DFT results

Compound  Space group  Case  Functional  Remark  Result  measured
cubic caesium lithium molybdate  F-43m, No. 216  Li-site Co (CoLi), 1-in-4 replacement  GGA-PBEsol  -  net spin moment of the cell 2 μB; largest spin moment on one atom 1.824 μB  -
germanium  -  neutral Cu interstitial (Cu_i), 32-atom supercell, referenced to the pure elements  DFT-LDA  doubtful: it includes the strain energy of another functional's geometry  formation energy 1.51 eV  -
rhombohedral Co3PdSi4  R3, No. 146  -  GGA-PBE  doubtful: the average over energy may be far from the value at the Fermi level itself, and can even change the other way  density of states within about 0.4 eV of the Fermi level 0.376 states/eV per atom  -
B20 manganese silicide(001) surface  -  6.7 Å slab  AM05  doubtful: it includes the strain energy of another functional's geometry  surface energy 2.65 J/m²  -
PdNiSi2  P21/m  -  MACE-MPA-0 (machine-learned potential)  -  shear modulus (Hill average) 66.45 GPa; Young's modulus (Hill average) 174.9 GPa  -
rhombohedral boron subphosphide  R-3m, No. 166  neutral P monovacancy (VP), 28-atom supercell  GGA-PBEsol  -  net spin moment of the cell 0.903 μB; largest spin moment on one atom 0.217 μB  -
rhombohedral HgZnTe2(11-20) surface  R3m, No. 160  8.9 Å slab  GGA-PBEsol  -  electron affinity 4.00 eV  -
orthorhombic RhIrO4  Cmmm, No. 65  neutral O monovacancy (VO) (next to 1 Ir and 2 Rh), 24-atom supercell  GGA-PBE  -  mean outward shift of the defect site's first shell of neighbours -0.064 Å; largest shift of a host atom 0.065 Å  -
In4GaP3Sb2  R3m  (11-20) surface, 4.3 Å film  GGA-PBE  doubtful: it includes the strain energy of another functional's geometry  surface energy 0.32 J/m²  -
hexagonal lanthanum trichloride(0001) surface  P6_3/m, No. 176  10.8 Å slab  r2SCAN+D4  doubtful: it includes the strain energy of another functional's geometry  surface energy 0.48 J/m²  -
KLi2PS4  I-42m  neutral S-on-P antisite, 32-atom cell, from the pure elements  GGA-PBE  -  formation energy 3.48 eV  -
Al3AsSb2  Cm  neutral Sb vacancy, under -1% of biaxial strain in the (001) plane, 30-atom cell  HSE  doubtful  net spin moment of the cell 1 μB  -
rhombohedral In2PSb  R3m, No. 160  -  GGA-PBE  -  density of states within about 0.2 eV of the Fermi level 0.060 states/eV per atom  -
elemental silicon(111) surface  -  15.7 Å layer with hydrogen surface passivation  r²SCAN  -  electron affinity 3.79 eV  -
B2 WMo(110) surface  Pm-3m, No. 221  17.8 Å slab  r2SCAN+rVV10  -  work function 4.74 eV  -
trigonal InAlP2(11-20) surface  P3m1, No. 156  18.0 Å slab  PW91  -  calculated band gap 1.31 eV  Al0.5In0.5P (alloy, F-43m): smallest direct gap 2.61 eV (film, 6e+17 carriers per cm³, p-type cladding layer in laser structure, photoreflectance)